Computed values

1. Al<sub>7</sub>CuBa<sub>2</sub> (P-4m2, tetragonal): r2SCAN meta-GGA ratio of absorption cross-section to particle volume for a small sphere suspended in water at wavelengths of 400 to 700 nm 12 μm²/μm³, ratio of absorption cross-section to particle volume for a small sphere suspended in water at wavelengths of 700 to 1350 nm 5.5 μm²/μm³
2. FeSO3 (Pnma): r²SCAN+U shortest S–O distance 1.55 Å, shortest Fe–O distance 2.09 Å
3. Pd<sub>2</sub>Ir<sub>3</sub>Y<sub>2</sub>B<sub>4</sub> (Fmmm, orthorhombic): r2SCAN meta-GGA unscreened Drude plasma energy 3.10 eV, minimum Drude plasma frequency over polarization directions 2.89 eV, lowest bulk plasmon energy 17.61 eV, solar absorptivity of the opaque material 50 %, visible transmittance T<sub>vis</sub> at a film thickness of 10 nm 33 %, width of the hyperbolic region 0.00 eV
4. Mo<sub>6</sub>W<sub>3</sub>NbTa<sub>2</sub> (Immm, orthorhombic): r2SCAN meta-GGA absolute value of eQV_zz/h at the niobium nucleus 2.04 MHz, maximum niobium nuclear quadrupole resonance (NQR) frequency 0.341 MHz
5. calcium thiosilicate (Ama2, orthorhombic): r2SCAN meta-GGA V<sub>zz</sub> at the Si nucleus 0.63 ×10²¹ V/m², Si-site field-gradient asymmetry parameter 0.65
6. Fe<sub>2</sub>Na<sub>3</sub>SbO<sub>6</sub> (C2/m, monoclinic): r²SCAN+U shear modulus G 38.5 GPa, E-modulus 103 GPa, Poisson's ratio ν 0.34, ρ 4.84 g cm⁻³, inverse volume compressibility 105 GPa, universal anisotropy factor A<sub>U</sub> 6.0
7. AlGa<sub>7</sub>Zn<sub>4</sub> (P-3m1, trigonal): r2SCAN meta-GGA unscreened Drude plasma energy 9.30 eV, minimum Drude plasma frequency over polarization directions 6.54 eV, lowest bulk plasmon energy 13.57 eV, localized surface plasmon resonance quality factor −ε<sub>1</sub>/ε<sub>2</sub> at 633 nm 0.88, solar absorptivity of the opaque material 15 %, visible transmittance T<sub>vis</sub> at a film thickness of 10 nm 8 %
8. K<sub>2</sub>HgSe<sub>2</sub>O<sub>6</sub> (R-3m, rhombohedral): r2SCAN meta-GGA in-plane electron effective mass m*<sub>ab</sub> 0.42 m_e, electron effective mass along c 1.2 m_e